scandium trialuminide (Al3Sc) (space group Pm-3m, no. 221), L12 phase, uniaxially compressed along [111] with the remaining stresses relaxed to zero by r2SCAN (remark: past the first instability in r2SCAN) → Al–Al distance for the most elongated neighbor pair under 14% compressive strain 3.009 Å, Al–Al distance for the most elongated neighbor pair under 16% compressive strain 3.050 Å, Al–Al distance for the most elongated neighbor pair under 18% compressive strain 3.100 Å, Al–Al distance for the most elongated neighbor pair under 19% compressive strain 3.124 Å, Al–Al distance for the most elongated neighbor pair under 20% compressive strain 3.157 Å, Al–Al distance for the most elongated neighbor pair under 22% compressive strain 3.264 Å